Calculated properties

With LAK on r2SCAN geometries, we obtain for an H atom (neighbours Ga at 1.74 Å (which has 4 O), In at 1.99 Å (5 O); nearest O at 2.48 and 2.48 Å) at an O vacancy holding two H (charge 0; as two H on metals; the missing O was bonded to 1 In and 2 Ga; nearest metals Ga at 2.0 Å, In at 2.0 Å, Ga at 2.4 Å, Ga at 3.0 Å and Ga at 3.2 Å) in In-Ga-O in the amorphous phase (In:Ga at. ratio 1:5) (remark: such values missed their lab check, which had only other elements; a learned potential made the glass) a nuclear quadrupole coupling constant C_Q of ²H of 0.040 MHz and a η_Q of 0.84.
Calculations on an H atom (of a hydroxyl; nearest O at 0.979 and 2.63 Å; its O has Ga at 1.90 Å (which has 4 O), Zn at 2.20 Å (4 O), In at 2.34 Å (6 O); H at 1.88 Å) at two interstitial H from a split H2 (charge 0; as one H on metal and a hydroxyl; the metals nearest to either H are Zn at 1.6 Å, Zn at 1.9 Å, Ga at 2.3 Å, Zn at 2.5 Å and In at 2.7 Å) in a-In–Ga–Zn–O with cation ratio In:Ga:Zn = 3:1:2 with LAK on r2SCAN geometries (remark: such values missed their lab check, which had only other elements; a learned potential made the glass; includes a lasting rearrangement of the glass) yield a nuclear quadrupole coupling constant C_Q of ²H of 0.259 MHz and a η_Q of 0.03.
With HSE06 on r2SCAN geometries, we obtain for an H atom (neighbours In at 1.89 Å (which has 5 O), In at 2.12 Å (5 O), In at 2.44 Å (5 O); nearest O at 2.75 and 2.76 Å) at an O vacancy holding one H (charge +1; as H on metal; the missing O was bonded to 4 In; nearest metals In at 2.0 Å, In at 2.2 Å, In at 2.3 Å, In at 2.6 Å and In at 3.6 Å) in amorphous In-Ga oxide (In:Ga = 2:1) (remark: such values missed their lab check, which had only other elements; a learned potential made the glass) a nuclear quadrupole coupling constant C_Q of ²H of 0.045 MHz and a η_Q of 0.37.
Calculations on an H atom (neighbours In at 1.83 Å (which has 5 O), In at 1.85 Å (5 O); nearest O at 2.37 and 2.57 Å) at interstitial H (charge -1; as H on metal; nearest metals In at 1.8 Å, In at 1.9 Å, Zn at 2.9 Å, Zn at 3.0 Å and Zn at 3.2 Å) in amorphous In-Zn oxide (In:Zn = 1:1) with r2SCAN meta-GGA (remark: such values missed their lab check, which had only other elements; a learned potential made the glass; usually not the lowest form at this charge) yield a nuclear quadrupole coupling constant C_Q of ²H of 0.080 MHz and a η_Q of 0.07.
With r2SCAN meta-GGA, we obtain for an H atom (of a hydroxyl; nearest O at 0.974 and 1.92 Å; its O has Ga at 1.99 Å (which has 5 O), Zn at 2.09 Å (5 O)) at interstitial H (charge -1; as a hydroxyl; nearest metals Ga at 2.5 Å, Ga at 2.5 Å, Ga at 2.5 Å, Zn at 2.6 Å and Ga at 3.2 Å) in Ga-Zn-O in the amorphous phase (Ga:Zn at. ratio 5:1) (remark: such values missed their lab check, which had only other elements; a learned potential made the glass; metals trap two of the electrons) a nuclear quadrupole coupling constant C_Q of ²H of 0.265 MHz and a η_Q of 0.02.
With HSE06 on r2SCAN geometries, we obtain for an H atom (of a hydroxyl; nearest O at 0.976 and 2.02 Å; its O has Zn at 1.97 Å (which has 4 O), Zn at 2.08 Å (5 O), Zn at 2.21 Å (5 O)) at interstitial H (charge +1; as a hydroxyl; nearest metals Zn at 2.4 Å, Zn at 2.5 Å, Zn at 2.5 Å, Zn at 2.7 Å and In at 3.2 Å) in a-In–Ga–Zn–O with cation ratio In:Ga:Zn = 1:1:4 (remark: such values missed their lab check, which had only other elements; a learned potential made the glass) a nuclear quadrupole coupling constant C_Q of ²H of 0.265 MHz and a η_Q of 0.03.
Calculations on an H atom (of a hydroxyl; nearest O at 0.983 and 1.76 Å; its O has In at 2.34 Å (which has 6 O), In at 2.37 Å (6 O), In at 2.38 Å (5 O), In at 2.48 Å (6 O)) at interstitial H (charge -1; as a hydroxyl; nearest metals In at 2.4 Å, In at 2.6 Å, In at 2.6 Å, In at 2.9 Å and In at 2.9 Å) in non-crystalline In₂O₃ with HSE06 on r2SCAN geometries (remark: such values missed their lab check, which had only other elements; a learned potential made the glass; it may ionize in a larger cell; metals trap two of the electrons, and in HSE06 such forms are almost never as stable as charge +1; includes a lasting rearrangement of the glass) yield a nuclear quadrupole coupling constant C_Q of ²H of 0.236 MHz and a η_Q of 0.01.
Calculations on an H atom (of a hydroxyl; nearest O at 0.979 and 1.84 Å; its O has Ga at 1.88 Å (which has 4 O), Ga at 1.93 Å (5 O)) at an O vacancy holding two H (charge +2; as one H on metal and a hydroxyl; the missing O was bonded to 3 Ga; nearest metals Ga at 1.9 Å, Ga at 2.3 Å, Ga at 2.5 Å, Ga at 2.7 Å and Ga at 2.9 Å) in amorphous Ga2O3 with r2SCAN meta-GGA (remark: such values missed their lab check, which had only other elements; a learned potential made the glass) yield a nuclear quadrupole coupling constant C_Q of ²H of 0.247 MHz and a η_Q of 0.10.
Calculations on an H atom (neighbours Zn at 1.67 Å (which has 4 O), Zn at 1.68 Å (3 O); nearest O at 2.90 and 2.95 Å) at an O vacancy holding one H (charge +1; as H on metal; the missing O was bonded to 1 Ga and 2 Zn; nearest metals Zn at 1.7 Å, Zn at 2.0 Å, Ga at 2.9 Å, Ga at 3.0 Å and Ga at 3.4 Å) in Ga-Zn-O in the amorphous phase (Ga:Zn at. ratio 1:1) with HSE06 on r2SCAN geometries (remark: such values missed their lab check, which had only other elements; a learned potential made the glass) yield a nuclear quadrupole coupling constant C_Q of ²H of 0.066 MHz and a η_Q of 0.38.
With HSE06 on r2SCAN geometries, we obtain for an H atom (neighbours Zn at 1.66 Å (which has 4 O), In at 1.98 Å (5 O); nearest O at 2.42 and 2.48 Å) at an O vacancy holding one H (charge -1; as H on metal; the missing O was bonded to 1 In, 1 Ga and 1 Zn; nearest metals Ga at 1.5 Å, In at 1.8 Å, Zn at 2.1 Å, In at 3.6 Å and In at 3.6 Å) in a-In–Ga–Zn–O with cation ratio In:Ga:Zn = 2:1:1 (remark: such values missed their lab check, which had only other elements; a learned potential made the glass; it may ionize in a larger cell; metals trap two of the electrons, and in HSE06 such forms are almost never as stable as charge +1) a nuclear quadrupole coupling constant C_Q of ²H of 0.046 MHz and a η_Q of 0.47.
With HSE06 on r2SCAN geometries, we obtain for an H atom (neighbours In at 1.85 Å (which has 4 O), In at 1.97 Å (3 O); nearest O at 2.43 and 2.56 Å) at an O vacancy with one H 3.1 Å away (charge -1; as H on metal; the missing O was bonded to 3 In; the metals nearest to the vacant site are In at 1.5 Å, In at 2.1 Å, In at 2.4 Å, Zn at 2.4 Å and In at 3.6 Å) in In-Zn-O in the amorphous phase (In:Zn at. ratio 2:1) (remark: such values missed their lab check, which had only other elements; a learned potential made the glass; it may ionize in a larger cell; metals trap two of the electrons, and in HSE06 such forms are almost never as stable as charge +1; includes a lasting rearrangement of the glass) a nuclear quadrupole coupling constant C_Q of ²H of 0.054 MHz and a η_Q of 0.33.
Calculations on an H atom (neighbours Zn at 1.60 Å (which has 3 O), In at 1.82 Å (5 O); nearest O at 2.37 and 2.43 Å) at interstitial H (charge -1; as H on metal; nearest metals Zn at 1.6 Å, In at 1.8 Å, Zn at 2.4 Å, Zn at 2.9 Å and Zn at 3.1 Å) in In-Zn-O in the amorphous phase (In:Zn at. ratio 1:2) with LAK on r2SCAN geometries (remark: such values missed their lab check, which had only other elements; a learned potential made the glass; usually not the lowest form at this charge) yield a nuclear quadrupole coupling constant C_Q of ²H of 0.102 MHz and a η_Q of 0.11.